First-principles data

Q: What does PBEsol give for Ge3SnSi2N8 (Pm)?
A: The average distance d_avg from Si to the 4 nearest atoms is 1.776 Å and the average distance d_avg from Sn to the 4 nearest atoms is 1.970 Å.